First-principles data

Task: estimate the DFT (PBEsol) result for a germanium atom occupying a carbon lattice site in CHf<sub>2</sub>N<sub>2</sub>Ti (space group No. 156) (on 1 of 4 sublattice sites).
Answer: substitutional energy 3.74 eV